Calculated properties

## rhombohedral Al1 Ga3 La4 O12 (#148)
PBE+D3(BJ) results
harmonic average of the effective mass of holes over crystal directions: 1.732 m₀

## monoclinic Mo3 S4 Se2 (#8)
DFT-r2SCAN results
harmonic average of the effective mass of holes over crystal directions: 0.721 m₀

## Ca4PAsI2 (C2/m)
DFT (LDA) results
harmonic average of the effective mass of holes over crystal directions: 0.616 m₀

## ZnSiN2 (P3m1)
DFT-PBEsol results
harmonic average of the effective mass of holes over crystal directions: 0.619 m₀
GH: 94.31 GPa
Hill Young's modulus EH: 241.6 GPa
stiffness matrix element C11: 319.3 GPa
stiffness matrix element C12: 125.3 GPa

## monoclinic Al1 N6 Sc3 Y2 (#5)
DFT-r2SCAN results
harmonic average of the effective mass of holes over crystal directions: 0.427 m₀
GH: 116.8 GPa
Hill Young's modulus EH: 286.0 GPa
highest phonon frequency at q = 0 for the cell used in the calculation: 644.2 cm-1

## Sn2ZnO3 (C2/m)
DFT (LDA) results
harmonic average of the effective mass of holes over crystal directions: 0.828 m₀

## monoclinic ordered Sn₀.₅Ge₀.₅S₂ (#10), nanosheet, 1-layer
DFT (LDA) results
harmonic average of the effective mass of holes over crystal directions: 0.462 m₀

## orthorhombic Al1 In2 P2 Sb1 (#44)
DFT-PBE results
harmonic average of the effective mass of holes over crystal directions: 0.116 m₀

## hexagonal Cl6 La1 Y1 (#174)
WC results
remark: doubtful
harmonic average of the effective mass of holes over crystal directions: 1.875 m₀

## monoclinic Pt1 S4 Sn1 (#12)
PBE+D3(BJ) results
harmonic average of the effective mass of holes over crystal directions: 0.516 m₀

## hexagonal Ba1 H3 N1 O6 Sr1 (#174)
DFT-r2SCAN results
remark: doubtful
harmonic average of the effective mass of holes over crystal directions: 2.010 m₀

## monoclinic Al3 As2 Ga2 P1 Sb2 (#8)
DFT-PBE results
harmonic average of the effective mass of holes over crystal directions: 0.296 m₀
highest phonon frequency at q = 0 for the cell used in the calculation: 407.3 cm-1
alloy formation enthalpy from the Cm parent compounds Ga₂Al₃As₂Sb₃ and Ga₂Al₃As₂P₃: 23.40 meV/atom